Computed values

formula; symmetry; case; functional; result
trigonal IrTe2 (iridium telluride); P-3m1; uniaxially strained by +0.75% along [11-20]; DFT (PBE); "density of states within about 0.2 eV of the Fermi level 0.591 states/eV per atom; mean Fermi velocity 5.755 10⁵ m/s"
2H-TaS2; P63/mmc; -; optB88-vdW; density of states within about 0.2 eV of the Fermi level 0.770 states/eV per atom
orthorhombic Hf-Ti compound HfTi8; Amm2; under biaxial strain of +2% in the (001) plane; PET-MAD-S 1.6 (machine-learned potential); "energy relative to the unstrained cell 9.126 meV/atom; mean in-plane stress, positive in tension 4.058 GPa"
orthorhombic Y3FeB7 (yttrium iron boride); Cmcm; -; DFT (PBE); net moment 0.0 μB/atom